DFT results

Within DFT-r2SCAN, NaBiTi2O6 [R3, No. 146] is found to have an energy of formation of -2.6 eV/atom.
Within PBE+D3, CsCuSe2 [Cmcm, No. 63] is found to have a mean electron mass of 0.52 m_e.
Within DFT-PBE, Sc4YAl2N7 [R3m, No. 160] (at 12 GPa) is found to have a lattice constant a of 3.104 Å, a lattice constant c of 52.96 Å, a density of 4.744 g/cm³, a mean distance to the nearest neighbour of 2.171 Å, a shortest distance from Al to its first shell of neighbours of 2.103 Å and a longest distance from Al to its first shell of neighbours of 2.106 Å.
low-temperature Li3AsO4 (under uniaxial strain of +1.2% in the [001] direction) was studied in DFT-PBEsol, where its longest distance from As to its first shell of neighbours equals 1.725 Å and its mean transverse strain equals -0.259 %.